First-principles data

AlPtRhTi [I-4m2, tetragonal], on the lattice of TiCoPtAl
functional: HSE06 hybrid DFT
frequency of the lowest Γ-point optical mode (negative values denote imaginary frequencies): 114.1 cm⁻¹

Cu3RhPt2 [P4/mmm, tetragonal]
functional: DFT (PBEsol)
magnetic moment: 0.1 μB per atom

Al3InPSb3 [R3m, rhombohedral]
functional: PET-OMat-S (machine-learned potential)
stiffness matrix element C44: 24.72 GPa
ω_max(Γ) of the simulation cell: 345.7 cm⁻¹
Poisson's ratio ν_H in the Hill approximation: 0.272
empirically estimated Vickers hardness: 4.183 GPa
longitudinal sound velocity v_l (polycrystalline): 4.567 km/s
transverse elastic wave velocity in the polycrystal: 2.557 km/s

KTaO3 [Pm-3m], started as Pm-3m
functional: DFT-LDA
remark: doubtful
frequency of the lowest Γ-point optical mode (negative values denote imaginary frequencies): 114.2 cm⁻¹

B2NP [P-4m2]
functional: mBEEF
conduction-band effective mass: 0.32 m0

Ba4PBiO [I4mm, tetragonal]
functional: HSEsol
average volume per atom: 34 Å³/atom

Al2PAs [R-3m, rhombohedral], +0.8% biaxial strain in the (0001) plane
functional: revTPSS
electronic density of states near the Fermi level (within about 0.2 eV): 0.315 states/eV per atom
total energy per atom referenced to zero strain: 0.991 meV/atom
average in-plane normal stress (+ tensile, − compressive): 1.128 GPa

MoLiRb2F6 [Fm-3m, cubic]
functional: r2SCAN meta-GGA
remark: without LO-TO splitting
top zone-centre optical mode: 521 cm⁻¹

InPdTiZr [P4mm, tetragonal]
functional: DFT-LDA
calculated bandgap: 0.0 eV

ZrHf3Cl8 [R3m, rhombohedral]
functional: HSE06+D3
calculated bandgap: 1.4 eV

Zn3Zr2Ge [Pmm2, orthorhombic]
functional: SG4
electronic density of states near the Fermi level (within about 0.2 eV): 0.414 states/eV per atom

Hf2PtSe3STe2 [Cm], +3% biaxial strain in the (001) plane, other dimensions held
functional: HSE06+D3(BJ)
calculated bandgap: 0.8 eV